Calculated properties

* tetragonal AcSbOSe₂ (#129): r2SCAN+rVV10 vertical distance between the top and bottom atoms of a layer 11.41 Å, layer strain upon isolation from the bulk -0.2 %, interlayer d-spacing of the bulk 14.54 Å, shortest distance between atoms in adjacent layers 3.44 Å
* triclinic Hg₂P₂O₇·2H₂O (#2), Mg on the Hg site, site 2i at 0.19 0.23 0.02: r2SCAN with HSE06 band edges number of unpaired electrons in the +1 charge state 1, number of unpaired electrons in the 0 charge state 0.00
* Li8N2Se (I41md), N vacancy: r2SCAN with HSE06 band edges emission FWHM at 300 K for electron capture in charge state +2 0.52 eV
* monoclinic HfZrO₄ (#7), Y on the Zr site neighboring Ga on the Hf site, an ordered alloy: HSE06 (remark: the host may rearrange around Ga_Hf–Y_Zr(+2); the host may rearrange around Ga_Hf(+1); the host may rearrange around Y_Zr(+1)) binding energy for (Ga_{Hf}–Y_{Zr})[2+] formed from Ga_{Hf}[+] + Y_{Zr}[+] (energy cost of separating the pair) 1.19 eV